Calculated properties

1. Mg in the Mo Σ17 (530)[001] symmetric tilt GB (bcc), 1 solute atom per 0.87 nm²: DFT-PBEsol (remark: the same calculation in r2SCAN missed its lab check) segregation energy from a substitutional site in bulk Mo (negative if bound) (most stable site) -0.29 eV
2. Ti at the coincidence interface of Mo(110) with Ti-terminated TiN(111), one impurity atom per 0.98 nm², near-coincidence match of 14:13 surface cells, in-plane rotation 0.8°, misfit accommodated by straining TiN 0.2% and -2.7%: DFT (r2SCAN) (remark: not checked against measurements; an idealized interface, with no sites tried inside the TiN) segregation energy from a substitutional site in bulk Mo (negative if bound) (most stable site) 0.16 eV